Simulation summary

We ran LAK on r²SCAN geometries on an O atom (bonded to 2 Ga and 1 Zn; 3.19 Å from the defect) at interstitial H (charge -1; as H on metal; nearest metals Zn at 1.6 Å, Ga at 1.9 Å, Ga at 2.9 Å, Ga at 2.9 Å and Ga at 3.0 Å) in gallium zinc oxide (amorphous, 2 Ga per 1 Zn) (remark: such values missed their lab check; a learned potential made the glass; usually not the lowest form at this charge) and found that its quadrupole coupling C_Q of ¹⁷O is 5.24 MHz.

We ran r²SCAN with semicore states on an O atom (bonded to 1 In and 2 Ga at 1.83 to 2.20 Å) in indium gallium oxide (amorphous, 1 In per 1 Ga) (undefected host, quenched structure no. 8) (remark: such values missed their lab check; a learned potential made the glass) and found that its quadrupole coupling C_Q of ¹⁷O is 4.76 MHz.

We ran LAK on r²SCAN geometries on an O atom (bonded to 4 In; to 3 In without the defect; 3.98 Å from the defect) at an O vacancy holding one H (charge -1; as H on metal; the missing O was bonded to 3 In and 1 Zn; nearest metals In at 1.6 Å, In at 2.0 Å, Zn at 2.1 Å, In at 2.7 Å and In at 3.4 Å) in amorphous oxide with a metal composition of In:Ga:Zn = 5:1:3 (remark: such values missed their lab check; a learned potential made the glass; it may ionize in a larger cell; metals trap two of the electrons, and in HSE06 such forms are almost never as stable as charge +1) and found that its quadrupole coupling C_Q of ¹⁷O is 3.18 MHz.

When an O atom (bonded to 3 Ga at 1.83 to 1.98 Å) in indium gallium oxide (amorphous, 1 In per 5 Ga) (undefected host, quenched structure no. 3) is calculated with LAK on r²SCAN geometries (remark: such values missed their lab check; a learned potential made the glass), the quadrupole coupling C_Q of ¹⁷O is 4.33 MHz.

We ran LAK on r²SCAN geometries on an O atom (bonded to 1 Ga and 3 Zn; 2.86 Å from the defect) at an O vacancy holding one H (charge +1; as H on metal; the missing O was bonded to 1 Ga and 3 Zn; nearest metals Ga at 1.8 Å, Zn at 2.0 Å, Zn at 2.3 Å, Zn at 3.1 Å and Ga at 3.4 Å) in gallium zinc oxide (amorphous, 1 Ga per 2 Zn) (remark: such values missed their lab check; a learned potential made the glass; includes a lasting rearrangement of the glass; the sign means little, as η is near 1) and found that its quadrupole coupling C_Q of ¹⁷O is 2.19 MHz.

When an O atom (bonded to 2 In and 1 Zn; 3.28 Å from the defect) at interstitial H (charge +1; as a hydroxyl; nearest metals In at 2.6 Å, Ga at 2.6 Å, In at 2.7 Å, In at 3.1 Å and In at 3.2 Å) in amorphous In-Ga-Zn oxide (In:Ga:Zn = 2:1:3) is calculated with LAK on r²SCAN geometries (remark: such values missed their lab check; a learned potential made the glass; includes a lasting rearrangement of the glass), the quadrupole coupling C_Q of ¹⁷O is 4.44 MHz.

We ran r²SCAN with semicore states on an O atom (bonded to 2 Ga and 1 Zn at 1.81 to 2.07 Å) in gallium zinc oxide (amorphous, 5 Ga per 1 Zn) (undefected host, quenched structure no. 7) (remark: such values missed their lab check; a learned potential made the glass; the sign means little, as η is near 1) and found that its quadrupole coupling C_Q of ¹⁷O is -5.30 MHz.

We ran r2SCAN on an O atom (bonded to 4 In; 3.95 Å from the defect) at an O vacancy holding two H (charge +2; as one H on metal and a hydroxyl; the missing O was bonded to 3 In; nearest metals In at 1.9 Å, In at 2.2 Å, In at 2.7 Å, In at 3.1 Å and In at 3.3 Å) in indium zinc oxide (amorphous, 5 In per 1 Zn) (remark: such values missed their lab check; a learned potential made the glass) and found that its quadrupole coupling C_Q of ¹⁷O is 0.99 MHz and its field-gradient asymmetry η is 0.87.

When an O atom (bonded to 3 Ga at 1.84 to 2.00 Å) (the 2nd highest in coupling of 3 such) in amorphous Ga2O3 (a-Ga2O3) (undefected host, quenched structure no. 6) is calculated with LAK on r²SCAN geometries (remark: such values missed their lab check; a learned potential made the glass), the quadrupole coupling C_Q of ¹⁷O is 5.49 MHz.

When an O atom (bonded to 3 In and 1 Ga; 3.93 Å from the defect) at an O vacancy with one H 4.0 Å away (charge -1; as H on metal; the missing O was bonded to 2 In and 2 Zn; the metals nearest to the vacant site are Ga at 1.6 Å, In at 1.6 Å, Zn at 2.1 Å, Ga at 3.2 Å and Zn at 3.4 Å) in amorphous In-Ga-Zn oxide (In:Ga:Zn = 3:1:1) is calculated with LAK on r²SCAN geometries (remark: such values missed their lab check; a learned potential made the glass; it may ionize in a larger cell; metals trap two of the electrons, and in HSE06 such forms are almost never as stable as charge +1), the quadrupole coupling C_Q of ¹⁷O is 1.49 MHz.

We ran LAK on r²SCAN geometries on an O atom (bonded to 3 Ga; 3.66 Å from the defect) at interstitial H (charge -1; as a hydroxyl; nearest metals Ga at 2.4 Å, Ga at 2.7 Å, In at 2.8 Å, In at 3.0 Å and Ga at 3.1 Å) in amorphous In-Ga-Zn oxide (In:Ga:Zn = 1:4:1) (remark: such values missed their lab check; a learned potential made the glass; metals trap two of the electrons, and in HSE06 such forms are almost never as stable as charge +1) and found that its quadrupole coupling C_Q of ¹⁷O is 3.93 MHz.

When an O atom (bonded to 3 In and 1 Zn; 3.24 Å from the defect) at interstitial H (charge +1; as a hydroxyl; nearest metals Zn at 2.4 Å, In at 2.5 Å, Zn at 2.7 Å, In at 2.8 Å and Ga at 2.8 Å) in amorphous oxide with a metal composition of In:Ga:Zn = 3:1:2 is calculated with HSE06 on r²SCAN geometries (remark: such values missed their lab check; a learned potential made the glass), the quadrupole coupling C_Q of ¹⁷O is -1.72 MHz.

We ran LAK on r²SCAN geometries on an O atom (bonded to 2 In and 1 Ga; 2.73 Å from the defect) at an O vacancy (charge 0; the missing O was bonded to 2 In and 1 Ga; nearest metals In at 1.3 Å, In at 1.8 Å, Ga at 2.9 Å, Zn at 3.3 Å and Zn at 3.5 Å) in amorphous In-Ga-Zn oxide (In:Ga:Zn = 1:3:2) (remark: such values missed their lab check; a learned potential made the glass) and found that its quadrupole coupling C_Q of ¹⁷O is 2.60 MHz.

When an O atom (bonded to 3 In; 3.19 Å from the defect) at interstitial H (charge -1; as a hydroxyl; nearest metals Zn at 2.3 Å, Zn at 2.5 Å, In at 2.8 Å, Zn at 3.3 Å and In at 3.3 Å) in amorphous In-Zn oxide (In:Zn = 1:1) is calculated with HSE06 on r²SCAN geometries (remark: such values missed their lab check; a learned potential made the glass; it may ionize in a larger cell; metals trap two of the electrons, and in HSE06 such forms are almost never as stable as charge +1), the quadrupole coupling C_Q of ¹⁷O is 5.61 MHz.

We ran r2SCAN on an O atom (bonded to 1 Ga and 2 Zn; 2.93 Å from the defect) at an O vacancy (charge 0; the missing O was bonded to 1 Ga and 3 Zn; nearest metals Ga at 1.4 Å, Zn at 1.7 Å, Zn at 2.0 Å, Zn at 2.3 Å and Zn at 3.4 Å) in gallium zinc oxide (amorphous, 1 Ga per 5 Zn) (remark: such values missed their lab check; a learned potential made the glass) and found that its quadrupole coupling C_Q of ¹⁷O is 3.64 MHz and its field-gradient asymmetry η is 0.02.

When an O atom (bonded to 1 In, 1 Ga and 1 Zn; 2.71 Å from the defect) at interstitial H (charge +1; as a hydroxyl; nearest metals Zn at 2.4 Å, In at 2.5 Å, Zn at 2.5 Å, In at 2.6 Å and Zn at 2.7 Å) in amorphous In-Ga-Zn oxide (In:Ga:Zn = 1:1:4) is calculated with HSE06 on r²SCAN geometries (remark: such values missed their lab check; a learned potential made the glass; includes a lasting rearrangement of the glass; the sign means little, as η is near 1), the quadrupole coupling C_Q of ¹⁷O is -3.01 MHz.